Crystal  Symmetry  Case  Theory  Remark  Result
threefold vacancy beside La in polar HfO2 at Δμ(O) = −3 eV  -  -  HSE  -  energy depth of the first captured electron 2.13 eV; first-electron relaxation energy 1.15 eV; E_bind 1.70 eV
Pt/Pd(111) with an interlayer of Rh  -  -  VASP (RPBE)  -  d-band center ε_d -2.18 eV; energy change of the most favourable swap with the second atomic layer 0.18 eV; height of OH above the scaling line 0.16 eV; η_ORR 0.622 V; overpotential for the hydrogen evolution reaction 0.12 V
crystal of SnSe with lithium doping of 10^15.8 per cm³, thermally annealed at 275 °C following 400 °C growth at anion share 1 under hydrogen at 10^−2.5 bar  -  -  VASP (PBEsol with hybrid band edges)  -  log₁₀ of the hole density in cm⁻³ 18.57; log10 of the compensating charge concentration in cm⁻³ 12.61; log₁₀ of the solute saturation concentration in cm⁻³ 19.45; supersaturation of the dopant -0.599 eV
4H-SiC with aluminum doping of 10^17.55 cm⁻³ for a growth temperature of 1500 °C and an anion share of 0.8  -  -  Ours   (r2SCAN)  an upper limit  log10 of the compensating charge concentration in cm⁻³ 12
Ra2PdAu  Fm-3m  (111) surface  r²SCAN  -  E_surf 0.48 J/m^2
BaSrSb  I4/mmm, #139  (110) surface plane  RPBE  on (110), nearest to Sr  dissociative adsorption barrier of gas-phase NH3 (RPBE) 0.30 eV; RPBE energy barrier for NH3 dissociation from the molecularly adsorbed state 0.97 eV; RPBE energy of the NH3 dissociation transition state relative to the gas-phase molecule and clean surface 0.30 eV; dissociative chemisorption energy of NH3 with fragments on neighbouring sites at the RPBE level -1.74 eV
α-YSF  P4/nmm, #129  (001) surface plane  r²SCAN  -  E_surf 0.52 J/m^2
(110) GaAs substrate covered with 2 atomic planes of BeTe followed by Ca  -  -  Ours   (LDA)  -  Schottky barrier height for electrons 0.518 eV; decimal logarithm of the density of states at the middle of the band gap 14.01 per eV and cm²; ideal work of separation 1.44 J/m^2
TlIF6  R-3, #148  -  r²SCAN  -  conduction-band effective mass 1.40 m_0
ScSBr  F-43m  (100) surface  the study of adsorption in HSE06+D4 (starting from r2SCAN's structures)  -  adsorption energy E_ads of CO calculated using HSE06 with the D4 dispersion correction -0.56 eV
PaPt2Sn  Fm-3m, #225  -  r²SCAN  -  atomic volume 20.2 Å³/atom
PaSiTe  Pmma, #51  -  r²SCAN  -  mass per unit volume 8.56 g cm⁻³; E_compound − E_competing phases 68 meV/atom; cohesive energy 5.16 eV/atom; electronic DOS g(E_F) 0.50 per eV per atom